Calculated properties

Compound & Method & Remark & Hopping barrier on the upper terrace [eV] & Hopping barrier along the step's foot [eV] & Barrier for descending the step by a hop, from its upper edge [eV] & Ehrlich-Schwoebel barrier by a hop (descent saddle less terrace saddle) [eV] & Barrier for descending the step by exchange, from its upper edge [eV] & Ehrlich-Schwoebel barrier by exchange (descent saddle less terrace saddle) [eV] \\
\hline
isolated Ir adatom at the B-type step (triangular microfacet) on Al(111) & GGA-PBEsol & the same calculation in r2SCAN+rVV10 missed its lab check on barriers; the adatom is metastable, as it's lower once it enters or rearranges the surface; it may sink or react before it hops & 0.247 & 0.482 & 0.505 & 0.543 & 0.007 & 0.045 \\
single Bi adatom at a type-A step edge (square microfacet) of Cu(111) & RPBE & the same calculation in r2SCAN+rVV10 missed its lab check on barriers & 0.041 & 0.241 & 0.539 & 0.411 & 0.173 & 0.045 \\
isolated Sb adatom at the B-type step (triangular microfacet) on Au(111) & GGA-PBEsol & the same calculation in r2SCAN+rVV10 missed its lab check on barriers & 0.138 & 0.455 & 0.729 & 0.390 & 0.214 & -0.125 \\